| Compound | Symmetry | System | Theory | Remark | Result |
|---|---|---|---|---|---|
| the reaction AlH(MeCp)* → Al(MeCp)* + H* on Al/Sc-terminated Al3Sc(111) | - | - | rev-vdW-DF2 | this method puts whole depositions too far uphill | reaction energy for separately adsorbed reactants and products -0.12 eV |
| acetone adsorbed on fluorinated monoclinic HfO2(-111), with 18.3 F per nm² | - | coverage 0.76 per nm², intact | RPBE-D3//r2SCAN+rVV10 | not checked against measurements; the surface is metastable, as it has a lower form; a bond of the surface opens | adsorption energy E_ads (negative = exothermic) -0.96 eV |
| Al_i in amorphous AlN | - | charge 0, mean over cells | DD-PBE0 on r2SCAN geometries | not checked against measurements; a learned potential made the glass; charge or spin leaves the guest in some cells; an electronic state is unsure; a lower path may be missing | ΔE‡ for 10 Å migration from the lowest-energy site 3.55 eV |
| gaseous IrO2Br | - | name: bromodioxoiridium | ωB97X-D3(BJ) | - | Ir partial atomic charge (Hirshfeld) 0.51 e; Hirshfeld charge on each O atom -0.21 e; Br partial atomic charge (Hirshfeld) -0.08 e |
| gaseous Al(NMe3) | - | name: (trimethylamine)aluminium | r2SCAN-D4//ωB97X-D3(BJ) | not checked against measurements | vertical ionization potential 4.87 eV; adiabatic ionisation energy 4.80 eV |
| free pair of neutral technetium atoms | - | lowest electronic state found, head-on collision, by centre-of-mass energy | scalar-relativistic LDA | not checked against measurements | minimum internuclear distance at a collision energy of 1000 eV 0.677 angstrom; minimum internuclear distance at a collision energy of 3000 eV 0.4805 angstrom |
| c-silicon | - | complex of a substitutional B impurity and a substitutional Al impurity, charge -1, C3v symmetry, atom: the defect's B, with 3 Si and 1 Al as neighbours | r²SCAN | a nearby empty level may soften the modes too much | largest eigenvalue of the on-site force-constant matrix (all other atoms held fixed) 14.2 eV/Å²; on-site force constant along the intermediate principal axis (all other atoms fixed) 13.6 eV/Å²; on-site IFC (softest axis, other atoms fixed) 8.06 eV/Å² |
| rearranged OH-bearing amorphous Al₂O₃ surface at an adsorbed HF coverage of 3.6 nm⁻² | - | removal of one surface atom as AlF3(g), 1.11 nm² cell | r2SCAN+rVV10 | not checked against measurements; a rebuilt layer, which a real surface needn't reach; an upper bound; one patch of a glass that a learned potential made | removal energy at the easiest site found, with any ligands taken from the surface 5.91 eV |
| Cu2O(100) with 5.6 bridging OH per nm² (a model of copper's native oxide) | - | H2 adsorbed, 1.43 nm² cell | rev-vdW-DF2//r2SCAN+rVV10 | not checked against measurements | molecular E_ads, negative for exothermic adsorption -0.07 eV |
| gaseous AlMe2(NSi2H6) | - | name: (disilylamido)dimethylaluminium | binary-encounter-Bethe (BEB) theory on Hartree-Fock orbitals with an ωB97M-V threshold | not checked against measurements | electron-impact total ionization cross section (TICS) at 10 eV 0.0597 Å²; electron-impact total ionization cross section (TICS) at 12 eV 0.485 Å²; electron-impact total ionization cross section (TICS) at 15 eV 2.31 Å²; electron-impact total ionization cross section (TICS) at 20 eV 6.98 Å²; electron-impact total ionization cross section (TICS) at 30 eV 13.4 Å²; electron-impact total ionization cross section (TICS) at 50 eV 18.0 Å² |
| clean (010) face of orthorhombic NiSi (Pnma, shortest axis b) | - | surface Ni atom (bonded to H and 4 Si; 0.1 Å above the adsorbate-free surface's top heavy atom) beside reacted SiH2I2 (split into SiH2 (on Ni and Si), I (on Ni) and I (on Si)), coverage 0.89 per nm² | RPBE ΔSCF on r2SCAN+rVV10 geometries | its lab check passed, but had no case like this; the thin slab distorts; the surface is metastable, as it has a lower form; other products may be lower | Ni 2p3/2 CLS relative to the substrate component -0.73 eV |
| isolated Cu adatom on Mo(100) | - | - | r2SCAN+rVV10 | this method missed its lab check on barriers; probably depends on the cell's size; the slab's magnetism may be an artefact | adatom–surface atom exchange barrier, Eex 1.257 eV |
| the reaction Hdmpd* → dmpd* + H* on Ru(10-11) | - | Hdmpd: 2,4-dimethyl-1,3-pentadiene, dmpd: 2,4-dimethylpentadienyl | rev-vdW-DF2 | not checked against measurements | reaction energy for separately adsorbed reactants and products -0.61 eV |
| α-quartz germania | - | F at the O position, charge +1 | r²SCAN | - | mean Bader charge on 2 Ge atoms at 1.9 Å from the defect centre 2.51 e; Bader effective charge of an individual O atom at a distance of 2.7 Å from the defect center -1.23 e; mean Bader charge on 4 O atoms at 2.8 Å from the defect centre -1.24 e; Bader effective charge of an individual O atom at a distance of 2.9 Å from the defect center -1.25 e; mean Bader charge on 2 O atoms at 3.1 Å from the defect centre -1.25 e; Bader effective charge of an individual O atom at a distance of 3.3 Å from the defect center -1.26 e |
| isolated neutral Mg–Ru diatomic system | - | lowest electronic state found, spin-unrestricted | scalar-relativistic MP2 | unlike r2SCAN's | Nα − Nβ at R = 0.25 Å 0.00; Nα − Nβ at R = 0.3 Å 0.00; Nα − Nβ at R = 0.7 Å 4 |
| amorphous In₂O₃ | - | In atom (bonded to 5 O; 3.16 Å from the defect) at an O vacancy (charge +2; the missing O was bonded to 3 In; nearest metals In at 2.5 Å, In at 2.9 Å, In at 3.2 Å, In at 3.6 Å and In at 3.8 Å) | LAK on r2SCAN geometries | such values missed their lab check, which had only other elements; a learned potential made the glass; includes a lasting rearrangement of the glass; the sign means little, as η is near 1 | C_Q (e²qQ/h) of ¹¹⁵In 327 MHz |
| unsupported (001) nanosheet comprising 6 cationic layers of orthorhombic Pca21-ZrO₂ | - | polar axis c, with 1 HF taken up on each face per 27 Å² cell, faces named by its polarization as cut | r2SCAN on r2SCAN+rVV10 geometries | not checked against measurements; the film left that phase as it relaxed, and what it became depends on the search | surface excess energy per unit area relative to the parent crystal and gaseous HF at 0 K, averaged over both sides 0.022 J m-2; excess energy over the bulk monoclinic (P21/c) polymorph and free HF molecules at 0 K 56.1 meV per cation |
| amorphous phase of In-Ga-Zn-O with 3:1:2 cation stoichiometry | - | O atom (bonded to 1 In, 1 Ga and 2 Zn at 1.88 to 2.38 Å), defect-free, quenched sample 7 | LAK on r2SCAN geometries | such values missed their lab check; a learned potential made the glass | NQCC C_Q for ¹⁷O 2.55 MHz |
| beta-silicon nitride | - | C at the Si position, neutral, 1e20 defects/cm³ | HSE06 (partly with r2SCAN force constants) + T-matrix and Boltzmann transport | the same calculation in r2SCAN missed its lab check; this method makes the pure crystal's conductivity far too high | avg. phonon-defect scattering rate (ΔM only, f = 2 THz) 0.040 ns⁻¹; avg. phonon-defect scattering rate (ΔM only, f = 3 THz) 0.26 ns⁻¹; avg. phonon-defect scattering rate (ΔM only, f = 4 THz) 0.63 ns⁻¹; avg. phonon-defect scattering rate (ΔM only, f = 6 THz) 3.4 ns⁻¹; avg. phonon-defect scattering rate (ΔM only, f = 8 THz) 11 ns⁻¹; avg. phonon-defect scattering rate (ΔM only, f = 12 THz) 20 ns⁻¹ |
| a-InGaZnO₄ at a low density of 5.24 g/cm³ | - | H atom (neighbours In at 1.79 Å (which has 4 O); nearest O at 2.79 and 2.79 Å) at interstitial H (charge -1; as H on metal; nearest metals In at 1.8 Å, In at 2.8 Å, Ga at 3.0 Å, Zn at 3.2 Å and In at 3.3 Å) | r²SCAN | such values missed their lab check, which had only other elements; a learned potential made the glass; usually not the lowest form at this charge; includes a lasting rearrangement of the glass | ²H C_Q 0.047 MHz; EFG asymmetry parameter η 0.15 |
| pseudomorphic Ta on Ir(100) | - | 3 monolayers | r2SCAN+rVV10 | - | work function (WF) 5.03 eV; shortest distance between the first layer and substrate Ir atoms 2.82 angstrom; QTAIM (Bader) charge per atom of the first layer 0.58 e; absolute Hirshfeld spin moment per atom of the top layer 0.00 Bohr magnetons; d-band center of the topmost atomic layer (EF = 0) 1.12 eV |
| adsorbate-free Cu(100) surface | - | ordered monolayer of the carboxylic acid C12H24O2 (R-COOH → RCOO* + ½ H2, R = undecyl) | BEEF-vdW on rev-vdW-DF2 geometries | this kind of calculation missed its lab check | coverage Γ of lowest E per molecule (tested at 3.94, 4.51 and 5.26) 4.51 molecules/nm² |
| Pt(111) (clean surface) | - | reaction RuCpEt(CO)2 → C9H9O2Ru* + H* (by C-H scission; RuCpEt(CO)2 = dicarbonyl(cyclopentadienyl)(ethyl)ruthenium), 1.07 nm² cell | RPBE//r2SCAN+rVV10 | not checked against measurements; its electronic state is in doubt | energy change of reaction from isolated reactants to adsorbed products 0.44 eV |
| α-cristobalite SiO₂(101) with a surface OCH₃ density of 4.9 nm⁻² | - | reaction BuSH → SBu* + H* (by S-H scission, opening one of the surface's Si-O bonds; BuSH = butanethiol), 1.63 nm² cell | optB88-vdW//r2SCAN+rVV10 | r2SCAN+rVV10 missed its lab check on barriers | activation barrier from the adsorbed state 1.90 eV; transition-state energy referenced to the reactants at infinite separation 1.28 eV |
| Al₃Ti (titanium trialuminide) | #139 | interstitial Ti, D022 structure | RPBE | not checked against measurements; its lowest form is Ti on Al's site plus Al interstitial | effective E_f of the defect in stoichiometric material at 300 °C 3.32 eV; pairing energy for Ti on Al's site and Al interstitial (> 0 is attractive) 0.04 eV |
| SiBrCl3 adsorbed on Si-terminated tetragonal WSi2(112) | - | - | rev-vdW-DF2 | - | ΔZPE of adsorption 0.02 eV; q_ads (Bader) -0.04 e; ΔΦ upon adsorption (1 adsorbate per 1.24 nm²) -0.07 eV; maximum harmonic vibrational wavenumber of the adsorbate 585 1/cm |
| a-GaZnO (Ga:Zn = 1:2) | - | H atom (of a hydroxyl; nearest O at 0.989 and 1.73 Å; its O has Ga at 1.88 Å (which has 4 O), Zn at 1.99 Å (4 O)) at interstitial H (charge +1; as a hydroxyl; nearest metals Ga at 2.4 Å, Zn at 2.4 Å, Zn at 2.4 Å, Zn at 2.7 Å and Zn at 2.9 Å) | r²SCAN | such values missed their lab check, which had only other elements; a learned potential made the glass; includes a lasting rearrangement of the glass | ²H C_Q 0.218 MHz; EFG asymmetry parameter η 0.10 |
| wurtzite Al₀.₇₅Sc₀.₂₅N alloyed with B at 8.33% of the cation sites | - | stress-free, one quasi-random Al32Sc12B4N48 cell | r²SCAN | the same calculation in r2SCAN+rVV10 missed its lab check | ordinary component of the high-frequency dielectric tensor, E ⊥ c 4.87; high-frequency dielectric constant parallel to the c axis 5.07 |
| bare RuAl(110) | - | N atom (bonded to 2 C and Si) of intact adsorbed SiH(NMe2)3, coverage 1.00 per nm² | r2SCAN+rVV10 | at best metastable, as a reacted form is lower | length of the N–C bond 1.45 angstrom; length of the N–Si bond 1.72 angstrom; vertical distance above the highest heavy atom of the adsorbate-free surface 4.8 angstrom |
| the gas-phase dissociation SiHClBrI⁺ → SiHClBr + I⁺ | - | - | ωB97M-V//ωB97X-D3(BJ) | not checked against measurements | dissociation energy D_0 3.69 eV |
| gas-phase electron-impact dissociative ionization e + IrH(PF₃)₂ → IrH(PF₃)⁺ + PF₃ + 2e | - | - | r2SCAN-D4//ωB97X-D3(BJ) | not checked against measurements | 0 K thermochemical limit for the reaction 10.10 eV |
| parallel-stacked BN bilayer with the top-layer anions directly above the bottom-layer cations | - | under a vertical pressure of 1 GPa, sites lettered from the bottom, anions in capitals | HSE06 on r2SCAN+rVV10 geometries | not checked against measurements; the conduction edge is a shallow state that may depend on the vacuum's width | EC(Γ) − E_vac,top -0.732 eV; contribution of layer 1 from the bottom to the conduction band minimum 41 %; contribution of layer 2 from the bottom to the conduction band minimum 59 % |